First-principles data

Task: estimate the PBEsol result for orthorhombic Al6VY (Cmmm, orthorhombic) (Amm2 site ordering, fraction of unlike pairs = 80%).
Answer: density of states N(E) averaged over approximately EF ± 0.4 eV 0.394 states/eV per atom and energy difference ΔE with respect to the I4mm ordered configuration 23.04 meV per atom